rev-vdW-DF2 gives the band of the bend of CH bonded to two C and Hf (the 5th highest in wavenumber of 6 such; 4 modes per cell) at the reacting site after the step O-H* + HfCp2Me2 → O-Hf(C5H5)2Me* + CH4 on α-cristobalite SiO₂(101) with a single-silanol density of 4.9 nm⁻² (1.6 nm² cell) (remark: such values missed their lab check in r2SCAN+rVV10; the product may have lower forms) an intensity-weighted average harmonic wavenumber of 899 cm-1.

rev-vdW-DF2 predicts that the band of the bend of GeH bonded to three Si (2 modes per cell) at the reacting site after the step H2O(g) → OH* + H* (at the two atoms of one dimer (bare Si and bare Ge)) on Si(001)-2×1 with adsorbed H on all spectator sites (2.4 nm² cell) (remark: the product may have lower forms) has an intensity-weighted average harmonic wavenumber of 536 cm-1.